Computed values

r²SCAN ΔSCF on r²SCAN+rVV10 geometries predicts that a surface Ta atom (bonded to 10 Ta, and to Cl and Ta of the adsorbate; 0.1 Å above the adsorbate-free surface's top heavy atom; one of 2 alike) beside reacted TaCl5 (split into Cl3Ta (on Ta) and 2 × Cl (on Ta)) on bare Ta(110) surface (coverage 0.81 per nm²) (remark: its lab check passed, but had no case like this; other products may be lower) has a core-level Ta 4f7/2 binding energy (from the Fermi level, calibrated to one measured line) of 22.07 eV, a core-level Ta 4f7/2 binding-energy shift (relative to the substrate's own line) of 0.50 eV, an initial-state part of the Ta 4f7/2 shift (relative to the substrate's own line) of 0.58 eV and a final-state (screening) part of the Ta 4f7/2 shift (relative to the substrate's own line) of -0.08 eV. PBEsol ΔSCF on r²SCAN+rVV10 geometries gives a surface Ta atom (bonded to H and 3 N; level with the adsorbate-free surface's top heavy atom; one of 2 alike) beside reacted SiMe3(NMe2) (split into C4H12NSi (on Ta), CH2 (on Ta) and H (on Ta)) on bare θ-TaN(0001), ending in Ta (coverage 1.12 per nm²) (remark: its lab check passed, but had no case like this; the surface is metastable, as it has a lower form; its calibration, in a metal, may not carry over; other products may be lower) a core-level Ta 4f7/2 binding energy (from the Fermi level, calibrated to one measured line) of 22.56 eV.